Compound, Symmetry, Case, Theory, Remark, Result
ZnMgO2, "I-42d, No. 122", "+1.5% equibiaxial strain in (001), other strain components zero", MACE-MPA-0 (machine-learned potential), -, E_strain 4.246 meV/atom; half-trace of the in-plane stress tensor (compression negative) 3.559 GPa
SnPt4Sc5, "P4/mmm, No. 123", uniaxially strained by +0.8% along [100], PBEsol, "doubtful: the k-mesh, or the interpolation on it, may be too coarse", E_strain 0.025 meV/atom; longitudinal stress in uniaxial tension (+) or compression (−) 0.000 GPa
BiAu4In2Sb, "Amm2, No. 38", uniaxially strained by -0.8% along [010], PBEsol, doubtful, E_strain 0.121 meV/atom
Sn3Pt2IrRu3Ti3, "Imm2, No. 44", uniaxially strained by +2.25% along [100], PBEsol, -, E_strain 3.642 meV/atom; longitudinal stress in uniaxial tension (+) or compression (−) 3.428 GPa
SnC6Si, "Amm2, No. 38", uniaxially strained by -2% along [010], rev-vdW-DF2, "doubtful: the cells may differ in a second way, such as a distortion that only some of them made, so their differences needn't come from the stated change", E_strain 0.285 meV/atom; longitudinal stress in uniaxial tension (+) or compression (−) -0.355 GPa
SnAg2BaSe3Te, "P1, No. 1", "-3% equibiaxial strain in (001), other strain components zero", LDA, -, E_strain 12.49 meV/atom; half-trace of the in-plane stress tensor (compression negative) -2.489 GPa
Sn6GeSi3, "R3m, No. 160", +3% biaxial strain parallel to (0001), r2SCAN, -, E_strain 17.59 meV/atom; half-trace of the in-plane stress tensor (compression negative) 3.151 GPa
AlZn2Au4, "I4/mmm, No. 139", "+2.4% equibiaxial strain in (001), other strain components zero", PBEsol, doubtful, E_strain 14.80 meV/atom
antiperovskite SnBa3O, "Pm-3m, No. 221", +2.4% biaxial strain parallel to (110), LDA, -, E_strain 8.847 meV/atom; half-trace of the in-plane stress tensor (compression negative) 2.061 GPa
Al3Pt2, "P-3m1, No. 164", uniaxially strained by -2.4% along [0001], PET-OMat-S (machine-learned potential), -, E_strain 6.973 meV/atom; longitudinal stress in uniaxial tension (+) or compression (−) -5.905 GPa
wurtzite cadmium telluride, "P6_3mc, No. 186", "+1.6% equibiaxial strain in (10-10), other strain components zero", MACE-MPA-0+D3(BJ) (machine-learned potential), -, E_strain 4.570 meV/atom; half-trace of the in-plane stress tensor (compression negative) 1.254 GPa
C4H6, "C2/m, No. 12", -0.75% biaxial strain parallel to (001), LDA, -, E_strain 0.103 meV/atom; half-trace of the in-plane stress tensor (compression negative) -0.294 GPa
Ga3ZnFe4, "R-3m, No. 166", uniaxially strained by -2.4% along [1-100], PBEsol, doubtful, E_strain 4.379 meV/atom
AgKC2N2, "R-3m, No. 166", uniaxially strained by -2% along [1-100], PET-OMAD-S (machine-learned potential), -, E_strain 0.343 meV/atom; longitudinal stress in uniaxial tension (+) or compression (−) -0.213 GPa
SiGe3N4O2, "P1, No. 1", +4.5% biaxial strain parallel to (001), r2SCAN, doubtful: two programs disagree under PBEsol, E_strain 39.15 meV/atom
AlCo3Ti2, "P4/mmm, No. 123", -2.25% biaxial strain parallel to (001), PBEsol, doubtful, E_strain 9.416 meV/atom
niobium pentoxide, "C2/m, No. 12", under +1.5% shear between [001] and [010], PET-MAD-S 1.6+D3(BJ) (machine-learned potential), doubtful: it relaxed to a cell whose proportions differ from the given one's by over 8%, E_strain 0.227 meV/atom; shear stress 0.260 GPa
SnCoLa5, "P4/mmm, No. 123", -3.6% biaxial strain parallel to (001), MACE-MPA-0 (machine-learned potential), -, E_strain 19.09 meV/atom; half-trace of the in-plane stress tensor (compression negative) -3.164 GPa
Bi2AuCuTe6, "Cm, No. 8", uniaxially strained by +0.8% along [001], CHGNet 0.3.0 (machine-learned potential), doubtful: it relaxed to a cell whose proportions differ from the given one's by over 8%, E_strain 0.070 meV/atom; longitudinal stress in uniaxial tension (+) or compression (−) 0.077 GPa
Cr8Ir, I4/mmm, +1.5% uniaxial strain along [001], PET-OMat-S (machine-learned potential), -, E_strain 2.670 meV/atom; longitudinal stress in uniaxial tension (+) or compression (−) 4.654 GPa
CoMo2, "I4/mcm, No. 140", uniaxially strained by -1.5% along [110], SevenNet-0 (machine-learned potential), -, E_strain 0.930 meV/atom; longitudinal stress in uniaxial tension (+) or compression (−) -1.448 GPa
SrCaMg2Ag4, Pmm2, -1.2% biaxial strain in the (010) plane, PET-MAD-S 1.6 (machine-learned potential), -, E_strain 1.429 meV/atom; half-trace of the in-plane stress tensor (compression negative) -0.755 GPa
TaLu2YO7, "Cmcm, No. 63", "+2.25% equibiaxial strain in (001), other strain components zero", SevenNet-0 (machine-learned potential), -, E_strain 14.23 meV/atom; half-trace of the in-plane stress tensor (compression negative) 7.432 GPa
PtCr2WC, "P4/mmm, No. 123", +1% biaxial strain parallel to (001), HISS, doubtful, E_strain 2.644 meV/atom; half-trace of the in-plane stress tensor (compression negative) 4.356 GPa
CH3N3O2S, "P-1, No. 2", uniaxially strained by +3% along [001], r²SCAN+D3(BJ), -, E_strain 0.100 meV/atom; longitudinal stress in uniaxial tension (+) or compression (−) 0.149 GPa
In2PdNi, "Pmm2, No. 25", -0.5% biaxial strain parallel to (001), MACE-MPA-0 (machine-learned potential), -, E_strain 0.446 meV/atom; half-trace of the in-plane stress tensor (compression negative) -0.861 GPa
TlSe-type GaInSe2, -, uniaxially strained by +2.4% along [110], BEEF-vdW, -, E_strain 1.274 meV/atom; longitudinal stress in uniaxial tension (+) or compression (−) 0.647 GPa
Nb4W5Mo, P4/mmm, -1.6% uniaxial strain along [100], PET-OMat-S (machine-learned potential), -, E_strain 3.664 meV/atom; longitudinal stress in uniaxial tension (+) or compression (−) -4.415 GPa
AuAg2Pt3Mg6Ba3, "Fmm2, No. 42", -3% biaxial strain parallel to (010), r2SCAN, -, E_strain 12.26 meV/atom; half-trace of the in-plane stress tensor (compression negative) -2.714 GPa
Sn2Co4Mo3, "P-3m1, No. 164", under +1.12% shear between [1-100] and [0001], PET-OMat-S (machine-learned potential), -, E_strain 0.125 meV/atom; shear stress 0.248 GPa
3R graphite (carbon), -, "uniaxial ε_[11-20] = +1%, ε⊥ = 0", r²SCAN+rVV10, -, E_strain 2.859 meV/atom; longitudinal stress in uniaxial tension (+) or compression (−) 10.72 GPa
TiSi2O6, "C2, No. 5", under +3.6% shear between [001] and [010], MACE-MPA-0 (machine-learned potential), -, E_strain 1.672 meV/atom; shear stress 0.971 GPa